{"formula": "rhombohedral Mg₄Se₅Zn", "sg": "R3m", "xc": "r²SCAN+rVV10", "ΔEf [eV atom⁻¹]": -1.31}
{"formula": "hexagonal InMg₂ (30-32) surface", "sg": "P-62m", "xc": "r²SCAN", "work function [eV]": 3.77}
{"formula": "Tl2SrO2", "sg": "R-3m", "xc": "r²SCAN+rVV10", "G [GPa]": 21, "Young's modulus E [GPa]": 53}
{"formula": "cubic LiPd₃", "sg": "Pm-3m", "xc": "r²SCAN", "G [GPa]": 42, "Young's modulus E [GPa]": 114}
{"formula": "tetragonal InS₃Sc", "sg": "I4₁/amd", "xc": "G0W0 from r²SCAN (with r²SCAN's spin-orbit coupling added)", "computed lowest direct G₀W₀ quasiparticle gap including SOC [eV]": 2.84, "computed minimum direct gap minus fundamental gap from G0W0 with spin-orbit coupling [eV]": 0.00}
{"formula": "cubic PbRu", "sg": "P2₁3", "xc": "r²SCAN", "ΔEf [eV atom⁻¹]": 0.49}
{"formula": "monoclinic CHgN₂", "sg": "P2₁/c", "xc": "HSE06", "computed Eg^dir [eV]": 3.44, "computed energy gap including spin-orbit interaction [eV]": 3.21}
{"formula": "hexagonal CsS₂Tb (10-10) surface", "sg": "P6₃/mmc", "case": "against: GaAs", "xc": "r²SCAN+rVV10", "remark": "4f levels left out", "ionization potential (semilocal DFT) [eV]": 4.32, "semilocal electron affinity χ = E_vac − EC [eV]": 1.84}
{"formula": "triclinic BaBr₆K₂", "sg": "P-1", "xc": "r²SCAN+rVV10", "K0 [GPa]": 18}
{"formula": "Ba4Ga4SnSe12", "sg": "P-421c", "xc": "r²SCAN+rVV10", "net magnetization [μB/atom]": 0.00}
{"formula": "GdTe", "sg": "Fm-3m", "xc": "r²SCAN", "computed band gap [eV]": 0.00, "experimental value": "band gap 0 eV (cubic, metallic, no gap)"}
{"formula": "cubic ClTi", "sg": "Fm-3m", "case": "spin polarisation off", "xc": "r²SCAN", "atomic volume [Å³ per atom]": 15.6}
{"formula": "monoclinic Ni₃O₆Tl", "sg": "C2/m", "xc": "r²SCAN", "atomic volume [Å³ per atom]": 11.7}
{"formula": "orthorhombic Ag₃Ba₂In₂", "sg": "Cmcm", "xc": "r²SCAN", "atomic volume [Å³ per atom]": 28.9}
{"formula": "Ag2SiS3", "sg": "P21/c", "xc": "r²SCAN+rVV10", "ρ_calc [g/cc]": 4.50, "formation energy with respect to competing phases [meV atom⁻¹]": 7, "cohesive energy (E_coh) [eV atom⁻¹]": 3.85, "experimental value": "density 4.3988 g/cm³ (monoclinic, calculated from X-ray cell)"}
{"formula": "trigonal Al₂CaSi₂ (0001) surface", "sg": "P-3m1", "xc": "r²SCAN", "work function [eV]": 4.35}